DFT results

Within r²SCAN, PdAu4In2 [I4/mmm] is found to have a density of 14.67 g/cm³, an energy above competing phases of 47 meV/atom, a cohesive energy of 3.44 eV/atom and a states at Fermi level of 0.28 per eV per atom.

barium tetratitanate [Pmmn] was studied in r²SCAN, where its density equals 4.50 g/cm³, its energy above competing phases equals 9 meV/atom and its cohesive energy equals 6.68 eV/atom. Experimentally, it has a density of 4.6 g/cm³ (pycnometric).

Within r²SCAN, NaGdGeO4 [Pnma] is found to have a density of 5.28 g/cm³, an energy above competing phases of -31 meV/atom and a cohesive energy of 5.54 eV/atom.

Within r²SCAN, Sc5Ru [Cmmm] is found to have a density of 4.21 g/cm³, an energy above competing phases of 171 meV/atom, a cohesive energy of 4.49 eV/atom and a states at Fermi level of 0.75 per eV per atom.

Within r2SCAN+rVV10, SrCa5O6 [C2/m] is found to have a density of 3.74 g/cm³, an energy above competing phases of 19 meV/atom and a cohesive energy of 5.73 eV/atom.

Y3P2Te [P-3m1] was studied in r²SCAN, where its density equals 5.07 g/cm³, its energy above competing phases equals 11 meV/atom, its cohesive energy equals 5.42 eV/atom and its states at Fermi level equals 0.22 per eV per atom.

Within r²SCAN, NaNbO(P2O7) [P21/c] is found to have a density of 2.91 g/cm³, an energy above competing phases of 26 meV/atom and a cohesive energy of 5.63 eV/atom.

Pr2Co15Al2 [R-3m] was studied in r²SCAN, where its density equals 8.02 g/cm³, its energy above competing phases equals 61 meV/atom and its states at Fermi level equals 0.67 per eV per atom.

Within r2SCAN+rVV10, zircon scandium vanadate is found to have a density of 3.81 g/cm³, an energy above competing phases of -81 meV/atom and a cohesive energy of 6.61 eV/atom. In the lab, it shows a density of 3600 kg/m³.

Within LDA, TaRh6In5 [Cmmm] is found to have a density of 12.07 g/cm³, an energy above competing phases of 10 meV/atom and a states at Fermi level of 0.35 per eV per atom.

zinc titanium nitride [P3m1] was studied in r²SCAN, where its density equals 5.54 g/cm³, its energy above competing phases equals 44 meV/atom and its cohesive energy equals 4.95 eV/atom.

NdScGe [I4/mmm] was studied in r²SCAN, where its density equals 5.83 g/cm³, its energy above competing phases equals -46 meV/atom and its states at Fermi level equals 0.49 per eV per atom.

Within r²SCAN, Ni3Pt2B2 [C2/m] is found to have a density of 13.32 g/cm³, an energy above competing phases of 35 meV/atom, a cohesive energy of 5.60 eV/atom and a states at Fermi level of 0.42 per eV per atom.

Within r2SCAN+rVV10, BeHCl [Immm] is found to have a density of 1.51 g/cm³, an energy above competing phases of 50 meV/atom and a cohesive energy of 3.36 eV/atom.

Within rev-vdW-DF2, TlSbO3 [R-3] is found to have a density of 6.87 g/cm³ and an energy above competing phases of -87 meV/atom.

Within r²SCAN, Ca2YNbO6 [P21/c] is found to have a density of 4.55 g/cm³, an energy above competing phases of 10 meV/atom and a cohesive energy of 6.57 eV/atom.

Within r2SCAN+rVV10, CdZnSeS [R3m] is found to have a density of 5.08 g/cm³, an energy above competing phases of 84 meV/atom and a cohesive energy of 2.96 eV/atom.

manganese(II) orthosilicate [R-3] was studied in r²SCAN, where its density equals 3.57 g/cm³, its energy above competing phases equals -20 meV/atom and its cohesive energy equals 5.64 eV/atom. As measured, Mn2SiO4 (olivine, Pnma) has a density of 4.1545 g/cm³ (298 K, X-ray diffraction).

La3FeO6 [Cmc21] was studied in r2SCAN+U, where its density equals 5.94 g/cm³ and its energy above competing phases equals 10 meV/atom.

Within r²SCAN, PrCoSb2 [P4/nmm] is found to have a density of 7.64 g/cm³, an energy above competing phases of 88 meV/atom and a states at Fermi level of 0.39 per eV per atom.

Sr3Zn2Ga3 [Cmcm] was studied in r²SCAN, where its density equals 4.93 g/cm³, its energy above competing phases equals 28 meV/atom, its cohesive energy equals 2.52 eV/atom and its states at Fermi level equals 0.60 per eV per atom.

CuMg2IrO6 [P21/c] was studied in r²SCAN, where its density equals 6.46 g/cm³, its energy above competing phases equals 48 meV/atom, its cohesive energy equals 4.75 eV/atom and its states at Fermi level equals 0.04 per eV per atom.

YSc(BO3)2 [R-3] was studied in r2SCAN+rVV10, where its density equals 3.86 g/cm³, its energy above competing phases equals 15 meV/atom and its cohesive energy equals 7.18 eV/atom.

Y2SbSe [R-3m] was studied in r²SCAN, where its density equals 5.85 g/cm³, its cohesive energy equals 5.04 eV/atom and its states at Fermi level equals 0.372 per eV per atom.

Nb2Co3Ge [P63/mmc] was studied in r²SCAN, where its density equals 8.82 g/cm³, its energy above competing phases equals 53 meV/atom, its cohesive energy equals 5.40 eV/atom and its states at Fermi level equals 0.63 per eV per atom.

K4ZnBi2 [C2221] was studied in r2SCAN+rVV10, where its density equals 3.81 g/cm³, its energy above competing phases equals -25 meV/atom and its cohesive energy equals 1.96 eV/atom.

FeNiAl5 [Amm2] was studied in r²SCAN, where its density equals 4.31 g/cm³, its energy above competing phases equals 44 meV/atom, its cohesive energy equals 4.22 eV/atom and its states at Fermi level equals 0.19 per eV per atom.

NdCdSn [I4/mmm] was studied in r²SCAN, where its density equals 7.68 g/cm³, its energy above competing phases equals 19 meV/atom and its states at Fermi level equals 0.32 per eV per atom.

Mn5Ni8Sn3 [Pm-3m] was studied in r²SCAN, where its density equals 8.54 g/cm³, its energy above competing phases equals 33 meV/atom, its cohesive energy equals 4.18 eV/atom and its states at Fermi level equals 0.67 per eV per atom.

K2S2O6 [P321] was studied in r2SCAN+rVV10, where its density equals 2.39 g/cm³, its energy above competing phases equals 38 meV/atom and its cohesive energy equals 4.32 eV/atom. In the lab, K2S2O6 (P321) shows a density of 2.27 g/cm³ (hexagonal).

YMgIn [P-62m] was studied in r²SCAN, where its density equals 4.97 g/cm³, its energy above competing phases equals -84 meV/atom, its cohesive energy equals 3.27 eV/atom and its states at Fermi level equals 0.13 per eV per atom.

Mo2MnB2 [P4/mbm] was studied in r²SCAN, where its density equals 8.36 g/cm³, its energy above competing phases equals -64 meV/atom, its cohesive energy equals 5.87 eV/atom and its states at Fermi level equals 0.33 per eV per atom.